Simulation summary

Formula; System; Functional; Shortest center-to-ligand Ru-Br distance [Å]; Longest centre–ligand distance r_max(Ru–Br) [Å]; Narrowest Br–Ru–Br angle [°]; θ_max(Br–Ru–Br) [°]
gaseous RuBr3; name: ruthenium tribromide; ωB97X-D3(BJ); 2.290; 2.331; 105; 150